| Formula | Case | Functional | Remark | Energy of reaction for ligand uptake [eV] |
|---|---|---|---|---|
| fluorinated wurtzite ZnO (10-10) surface with an F coverage of 11.9 nm⁻² | reaction Zn(CH3CN)* + CH3CN(g) → Zn(CH3CN)2* at a top Zn atom (originally bonded to 4 F and 1 O), 1.34 nm² surface cell | HSE06-D3(BJ)//r2SCAN+rVV10 | not checked against measurements; the surface is metastable, as it has a lower form | -0.82 |
| amorphous AlF3 | reaction Al(C2H5)2* + F* + Zn(C2H5)2(g) → Al(C2H5)3* + ZnF(C2H5)(g) at a top Al atom (originally bonded to 5 F), 1.39 nm² surface cell | RPBE//r2SCAN+rVV10 | not checked against measurements; a state may be metastable; one site of one small amorphous model | 2.10 |
| chlorinated monoclinic HfO2(-111), with 9.2 Cl per nm² | reaction Hf* + Cl* + CH3SH(g) → Hf(SCH3)* + HCl(g) at a top Hf atom (originally bonded to 4 O and 3 Cl), 1.31 nm² cell | r2SCAN+rVV10 | not checked against measurements; includes the strain of a crowded layer; may include a rearrangement of the surface | 0.11 |
| fluorinated (0001)-oriented alpha-phase Al2O3, fluorine areal density 15.3×10¹⁴ cm⁻² | reaction Al(CH3CN)* + CH3CN(g) → Al(CH3CN)2* at a top Al atom (originally bonded to 3 O and 3 F), 1.37 nm² surface cell | rev-vdW-DF2//r2SCAN+rVV10 | not checked against measurements; a state may be metastable | -1.04 |
| fluorinated monoclinic HfO2(-111), with 18.3 F per nm² | reaction Hf(C2H5)* + F* + C2H6(g) → Hf(C2H5)2* + HF(g) at a top Hf atom (originally bonded to already come out onto the surface, 6.3 Å from its site, and has 6 F), in a rebuilt form of the surface, 1.31 nm² cell | HSE06-D3(BJ)//r2SCAN+rVV10 | not checked against measurements; the surface has many rebuilt forms, and lower ones may exist; the surface is metastable, as it has a lower form | 2.35 |
| LaF3(0001) | reaction La* + PMe3(g) → La(PMe3)* at a top La atom (originally bonded to 9 F), 1.33 nm² cell | r2SCAN+rVV10 | not checked against measurements | -0.93 |
| HfF4(100) slab | reaction Hf(HCOO)2* + F* + HCOOH(g) → Hf(HCOO)3* + HF(g) at a top Hf atom (originally bonded to 6 F), 1.52 nm² surface cell | HSE06-D3(BJ)//r2SCAN+rVV10 | not checked against measurements | -0.49 |
| amorphous AlOF | reaction Al* + F* + HCl(g) → AlCl* + HF(g) at a top Al atom (originally bonded to 4 F and 2 O), for a reconstructed variant of the surface, lateral cell area 1.39 nm² | rev-vdW-DF2//r2SCAN+rVV10 | not checked against measurements; one site of one small amorphous model | 0.26 |